Simulation summary

Ti3Ag2 (I4/mmm), neutral Ti-on-Ag antisite, silver-rich, 25 atoms/cell by hybrid DFT (HSE06) (remark: doubtful: it includes the strain energy of another functional's geometry) -> defect formation enthalpy ΔHf 0.9 eV
La3N2S (P-3m1), neutral S vacancy, 24-atom host supercell, chemical potentials taken from the elemental phases by hybrid DFT (HSE06) (remark: doubtful: it includes the strain energy of another functional's geometry) -> defect formation enthalpy ΔHf 4.9 eV
MgTiIrRh (F-43m), neutral Ir-on-Mg antisite, 32-atom host supercell, chemical potentials taken from the elemental phases by r²SCAN+SOC (remark: doubtful: it includes the strain energy of another functional's geometry) -> defect formation enthalpy ΔHf 2.4 eV
MgLa2Ni4Ge3 (P-4m2), neutral La vacancy, 30-atom host supercell, chemical potentials taken from the elemental phases by hybrid DFT (HSE06) (remark: doubtful: it includes the strain energy of another functional's geometry) -> defect formation enthalpy ΔHf 4.5 eV
La4Br5Cl (C2/m), neutral La vacancy (next to 4 Br and 2 Cl), 30-atom host supercell, chemical potentials taken from the elemental phases by DFT-PBEsol -> defect formation enthalpy ΔHf 0.6 eV
Hf5Ga2C3 (P-1), neutral Hf self-interstitial, 30-atom host supercell, chemical potentials taken from the elemental phases by PET-OMAD-S (machine-learned potential) -> defect formation enthalpy ΔHf 1.5 eV
Sc4RhNi2 (R-3m), neutral Sc vacancy (11-fold site), 28-atom host supercell, chemical potentials taken from the elemental phases by DFT-PBEsol -> defect formation enthalpy ΔHf 1.8 eV
In5Ga2As2Sb5 (R3m), neutral Sb vacancy (site 1 of 5), 42-atom cell, from the pure elements by r²SCAN+D3(BJ)-ATM (remark: doubtful: it includes the strain energy of another functional's geometry) -> defect formation enthalpy ΔHf 2.3 eV
In5AlAs6 (P-1), neutral In-on-Al antisite, 48-atom host supercell, chemical potentials taken from the elemental phases by r²SCAN+rVV10 -> defect formation enthalpy ΔHf 0.1 eV
Ba5Al6 (P-6m2), neutral Ba self-interstitial, aluminum-rich, 33 atoms/cell by PET-MAD-S 1.6 (machine-learned potential) -> defect formation enthalpy ΔHf 2.5 eV
ZrPdIn2 (P4/mmm), neutral Zr-on-Pd antisite, 32-atom host supercell, chemical potentials taken from the elemental phases by hybrid DFT (HSE06) (remark: doubtful: it includes the strain energy of another functional's geometry) -> defect formation enthalpy ΔHf 2.0 eV
La2HfO5 (C2/c), neutral O vacancy (site 3 of 3), 48-atom cell, from the pure elements by DFT-PBEsol -> defect formation enthalpy ΔHf 6.4 eV